First-principles data

Q: What does r²SCAN give for S on O's site next to Sn on Zn's site in wurtzite ZnO (space group P63mc) (charge +2, C3v symmetry) (remark: further local modes may be missing)?
A: The mean separation of the defect's sulfur atom from 3 neighbouring zinc atoms is 2.289 Å and the net spin magnetic moment is 0 μ_B.